{"formula": "GeSnC", "sg": "P3m1", "xc": "PBE", "Fermi-level density of states [states/eV per atom]": 0.351}
{"formula": "wurtzite ZnO", "sg": "P63mc", "expt.": "shear modulus 45.5 GPa (298 K, isotropic average from single-crystal elastic constants), Young's modulus 122 GPa (hexagonal, 293 K, polycrystal average from single-crystal data), C11 208.8 GPa (wurtzite), C12 121.1 GPa (single crystal), C13 105.1 GPa (zincite, single crystal, 298 K)", "xc": "LDA", "VRH shear modulus G [GPa]": 40.10, "VRH Young's modulus [GPa]": 111.4, "C11 [GPa]": 225.6, "C12 [GPa]": 149.5, "C13 [GPa]": 132.7}
{"formula": "CdMgSe2", "sg": "R3m, no. 160", "xc": "SevenNet-0 (machine-learned potential)", "mean atomic volume [Å3/atom]": 28.4}
{"formula": "MnLi", "sg": "Pm-3m", "xc": "PBEsol", "remark": "not the ground state", "mean atomic volume [Å3/atom]": 13.8}
{"formula": "NbTi2N3", "sg": "P-3m1, no. 164", "xc": "PBE", "lowest zone-centre optic mode frequency (negative when imaginary) [cm-1]": 156.1}
{"formula": "GeSb2Te4", "case": "sheet, +2% uniaxial strain along a shortest lattice vector", "xc": "GLLB-SC", "calculated band gap [eV]": 1.20}
{"formula": "CrNbCN", "sg": "R3m", "xc": "PET-OMat-S (machine-learned potential)", "remark": "without LO-TO splitting", "highest Γ-point phonon frequency [cm-1]": 645}
{"formula": "Ga3InSeS3", "sg": "P3m1, no. 156", "xc": "PET-OMAD-S+D3(BJ) (machine-learned potential)", "C44 [GPa]": 12.71, "Poisson's ratio (Voigt–Reuss–Hill average)": 0.267}
{"formula": "Rh6WTa", "sg": "P4/mmm, no. 123", "case": "using the TaWCo6 cell parameters", "xc": "PBE", "density of states within about 0.2 eV of the Fermi energy [states/eV per atom]": 0.420}
{"formula": "Co3Ru3WTa", "sg": "P4mm, no. 99", "case": "-1.5% biaxial strain parallel to (001)", "xc": "revTPSS", "mean atomic volume [Å3/atom]": 12.6}
{"formula": "Mo2WTa2", "sg": "Fmmm, no. 69", "case": "(001) plane strained biaxially by +3%, remaining dimensions unchanged", "xc": "PET-OMat-S (machine-learned potential)", "strain-induced change in total energy [meV/atom]": 44.83, "mean in-plane stress σ∥ (positive = tensile) [GPa]": 13.38}
{"formula": "1T-hafnium(IV) selenide", "sg": "P-3m1, no. 164", "xc": "PBE+D3(BJ)", "C33 [GPa]": 46.56, "C44 [GPa]": 14.47}
{"formula": "P4As", "sg": "I4/mmm, no. 139", "xc": "PBE", "heat of formation [eV per atom]": 0.38}
{"formula": "WHf4Si5", "sg": "R-3m, no. 166", "case": "under 9 GPa", "xc": "PBEsol", "density of states within about 0.2 eV of the Fermi energy [states/eV per atom]": 0.316}
{"formula": "Pt3NiGe2Si2", "sg": "Pm", "case": "+3.6% uniaxial strain along [010]", "xc": "PBE", "a-axis lattice constant [Å]": 5.571, "cell length b [Å]": 3.739, "length of lattice vector c [Å]": 5.965, "density [g/cm3]": 11.30, "average nearest-neighbor distance [Å]": 2.424, "smallest first-neighbour distance of nickel [Å]": 2.428}
{"formula": "MgGeN2", "sg": "P3m1", "xc": "PBEsol", "mean atomic volume [Å3/atom]": 12.0}